Simulation summary

| compound | space group | system | theory | remark | result |
|---|---|---|---|---|---|
| amorphous In-Ga-Zn-O (In:Ga:Zn = 2:3:1) | - | metal with the most spin at an O vacancy (charge +1) | r2SCAN meta-GGA | not checked against measurements; a learned potential made the glass; this method's Ga and In couplings were 30 to 70% too small in two measured radicals; the isotropic part lacks core polarization; such forms are almost never the stable ones; some sites may ionize in a larger cell | highest ⁶⁹Ga Fermi-contact hyperfine coupling across 18 sites where that is Ga 2655 MHz; 1σ of the isotropic ⁶⁹Ga HFC over 18 sites where that metal is Ga 616 MHz |
| a-SiO₂ with OH coverage of 4.1 nm⁻² | - | Nb atom (in Cl3Nb; bonded to 3 Cl, and to 2 O of the surface) of the adsorbed product of the step O-H* + O-NbCl4* → (O)2NbCl3* + HCl (earlier: NbCl5 binds at O-H and loses Cl as HCl), θ = 0.69 nm⁻² | HSE06 ΔSCF on r2SCAN+rVV10 geometries | its lab check passed, but had no case like this; one small patch, and a learned potential made the glass; the surface is metastable, as it has a lower form; its calibration, in a metal, may not carry over; the product may have lower forms; less sure, as electrons probably drifted into a level that the hole pulls down; less sure for a transition metal in a compound | EB(Nb 3d5/2) (adsorbate-free surface E_vac = 0, calibrated to one experimental line) 214.25 eV |
| V₂AlC (vanadium aluminum carbide) | P6₃/mmc | interstitial rhenium diffusion | PBEsol on r2SCAN geometries | not checked against measurements | migration energy in the (001) plane 0.72 eV; Em (3D), upper bound 4.87 eV; dissolution energy of Re at the rate-limiting saddle point (reference: bulk rhenium) 4.96 eV |
| SiC (silicon carbide) | P6₃mc | He interstitial at the Si core of the vacancy-type Frank partial, 4H polytype, b = 1/4[0001], line direction ⟨11-20⟩, fault plane (0001), lowest-energy core found, one defect every 12.3 Å along the line | r2SCAN meta-GGA | - | dNN(He), bulk, q = 0 2.01 Å; Löwdin atomic charge on He in the bulk (q = 0) 0.11 e; relaxation volume Ω_rel in the bulk for charge state 0 3.5 Å^3 |
| monoclinic HfO2 | P21/c | La on Hf's site next to a vacancy of O, charge -1, on the O site with 3 Hf at 2.04 to 2.14 Å, atom: Hf with 6 O at 2.03 to 2.28 Å, 2.2 Å from the defect | r2SCAN meta-GGA | the vacancy's electrons may be shared out unevenly | ground-state q_Bader(Hf) 2.19 e; change in Hf Bader charge relative to the perfect crystal -0.46 e |
| Cl-doped 2H-WSe₂ (P63/mmc, 6.25% of Se sites substituted, 2.0×10²¹ cm⁻³) | - | bulk layered compound, periodic impurities in the neutral charge state, lattice vectors from r2SCAN+rVV10 before doping, SOC off | HSE06 on r2SCAN+rVV10 geometries | not checked against measurements | number of conduction electrons per impurity atom 1; calculated undoped host band gap 1.496 eV |
| Si₂N₂O (disilicon dinitride oxide) | Cmc2₁ | substitutional fluorine on the oxygen site adjacent to a nitrogen-on-oxygen antisite defect (F_O–N_O), lowest-energy configuration for each charge state | HSE06 hybrid DFT | the supercell may bias an open shell's anisotropy; not checked against measurements | change in defect formation energy at -1.5% volumetric strain under hydrostatic deformation, charge state +1, Fermi level at the VBM 24 meV; change in defect formation energy at +1.5% volumetric strain under hydrostatic deformation, charge state +1, Fermi level at the VBM -36 meV; ΔE_form (-2% biaxial strain, (001) plane, q = +1, EF at VBM) 12 meV; ΔE_form (+2% biaxial strain, (001) plane, q = +1, EF at VBM) -129 meV; ΔEf (q = +1, EF = E_VBM) at -1% strain under uniaxial stress along [100] -22 meV; ΔEf (q = +1, EF = E_VBM) at +1% strain under uniaxial stress along [100] 16 meV |
| Si0.5Ge0.5(100)-(2×1), with one H on each dimer atom | - | etch step (*Si)Si(OH)3 + H2O(g) → *SiH + Si(OH)4(g) (H2O breaking the last Si-Si back bond; once the site has reacted with 2 H2O), at the Si that starts bonded to O at 1.63, O at 1.64, O at 1.64 and Si at 2.35 Å, whose 2.35 Å bond breaks, 1.22 nm² cell | HSE06-D3(BJ)//r2SCAN+rVV10 with a CCSD(T) cluster correction | r2SCAN+rVV10 missed its lab check on barriers; may include the relief of strain in an etched pit; one random arrangement of the alloy | reverse barrier height measured from the adsorbed product state 2.53 eV |
| the aqueous cleavage of the Ge-O bond of Ge(OH)3-OGe(OH)3 (a cluster model of GeO2) by HF | - | 2 further explicit waters, etchant at 1 mol/L, associative path | LC-ωPBE-D3(BJ)/SMD//B3LYP-D4 | this method missed its lab check; the vibrations don't confirm a saddle | G(TS3, Ge-O breaking) − ΣG(isolated reactants) at 25 °C 29.1 kJ/mol |
| baddeleyite (zirconia) | - | substitutional zinc on the zirconium site (Zn_Zr), charge -1, spin 1/2, about C1 symmetry, nucleus: O with 1 Zn at 2.00 Å and 2 Zr at 2.02 to 2.08 Å, 2.72 Å from the atom with the most spin | HSE06 hybrid DFT | this charge is never the stable one | Fermi contact hyperfine coupling a_iso of ¹⁷O -9.60 MHz; ¹⁷O anisotropic hfi parameter (A∥ − a)/2 -5.97 MHz; quadrupolar coupling constant χ of oxygen-17 -1.84 MHz; electric field gradient asymmetry parameter 0.72; net unpaired spin inside the atomic Voronoi polyhedron 0.033 electrons; Ns↑ − Ns↓ in the atom's PAW sphere 0.001 electrons |
| zb-AlN:Sr,Sn with Sr on 25% and Sn on 25% of cation sites | - | fully relaxed Al₂₄Sr₁₂Sn₁₂N₄₈ supercell, one special quasi-random structure | DFT-LDA | not checked against measurements | lattice constant a 4.749 Å |
| rutile tin dioxide | P4₂/mnm | substitutional technetium on the tin site (Tc_Sn), μ_tot(q = +1) = 2 μB, μ_tot(q = 0) = 3 μB | DD-r2SCAN | such values missed their lab check | emission bandwidth at 0 K for electron capture by a center of charge +1 0.58 eV; PL band width W(0 K) for hole capture by the 0 state 0.52 eV |
| anatase TiO2 | I41/amd | Y on Ti's site, charge 0, spin 1/2, about C2v symmetry, nucleus: O with 3 Ti at 1.91 to 2.00 Å, 2.67 Å from the atom with the most spin, mean of 4 alike | DD-PBE0 on HSE06 geometries | a lower, rearranged state exists | Fermi contact hyperfine coupling a_iso of ¹⁷O -9.05 MHz; ¹⁷O anisotropic hfi parameter (A∥ − a)/2 -7.29 MHz; net unpaired spin inside the atomic Voronoi polyhedron 0.042 electrons |
| amorphous Ga-Zn-O with Ga:Zn = 1:5 | - | H atom (neighbours Zn at 1.67 Å (which has 3 O), Zn at 1.74 Å (3 O); nearest O at 2.90 and 2.92 Å) at an O vacancy holding one H (charge 0; as H on metal; the missing O was bonded to 1 Ga and 2 Zn; nearest metals Zn at 1.8 Å, Zn at 2.1 Å, Zn at 2.7 Å, Ga at 2.7 Å and Zn at 2.8 Å) | LAK on r2SCAN geometries | not checked against measurements; a learned potential made the glass; this form is never the stable one in HSE06 | ¹H isotropic hyperfine parameter a 7.0 MHz; principal ¹H hyperfine coupling constant of least magnitude 6.0 MHz; ¹H hyperfine coupling tensor principal component (intermediate in magnitude) 6.6 MHz; ¹H hyperfine interaction along the principal axis of strongest coupling 8.6 MHz |
| WSi₂N₄/WSi₂N₄ bilayer at 0° twist in AbBcBbA BcCaCcB registry | - | 1 GPa pressure applied perpendicular to the layers, first letter is the lowest site, anion sites in capitals | rev-vdW-DF2 with spin-orbit coupling | not checked against measurements | vacuum-aligned VBM at Γ (upper-side vacuum) -5.163 eV; VBM weight on layer 1 from the bottom 93 %; VBM weight on layer 2 from the bottom 7 %; vacuum-aligned CBM at K (top-side vacuum reference) -3.311 eV; proportion of the conduction-band-edge state localised in layer 1 from the bottom 0.00 %; proportion of the conduction-band-edge state localised in layer 2 from the bottom 100 % |
| hydrogen-free silicon oxycarbide glass with 9 atomic percent carbon (simulated as Si₄₂C₁₀O₆₄) | - | reaction Si-C + H2S → Si-SH + H-C of one molecule with one Si-C bond, scissile bond 1.94 Å, one site picked for a low-lying TS, Si reaction center bound to 3 O and 1 C, departing C bound to 4 Si at 106°, 110° and 114° from the scissile bond | transition-state theory on r2SCAN+rVV10 | not checked against measurements; the glass is a bond-switching model; no tunnelling or back reaction | lg A at 900 °C (prefactor A in s⁻¹, incl. ZPVE contribution) 10.5 |